According to HSE06, CoCeO3 (Cmcm) has a computed minimum direct band gap of 2.19 eV.

According to r2SCAN, InCa2N (R-3m) has a resistivity × MFP, worst axis of 277 ×10⁻¹⁶ Ω m².

At the r²SCAN+rVV10 level, BiTlMg (Pnma) shows a band center ε_6p − E_VBM of occupied Bi states of -1.93 eV.

According to r2SCAN, ordered Sr0.8Ca0.2H2 (R-3m) has a valence-band separation E_v1 − E_v2 of 0.60 eV.

At the HSE06 level, CaPuV2O8 (I-4m2) shows a computed band gap E_g of 3.27 eV.

At the r²SCAN with spin–orbit coupling level, V2Fe3Al3 (Immm) shows a magnetocrystalline anisotropy constant of 0.91 MJ/m³ and a magneto-crystalline anisotropy energy E_MCA of 0.12 meV per magnetic atom.

At the r2SCAN level, BiNb3Ti4 (P4/mmm) shows an avg. Bader vol. (Ti) of 12.9 Å3, an avg. Bader vol. (Nb) of 22.4 Å3 and an avg. Bader vol. (Bi) of 28.0 Å3.

According to r2SCAN, Ba5Si2N6 (C2/c) has a ΔE_f of -1.08 eV atom⁻¹.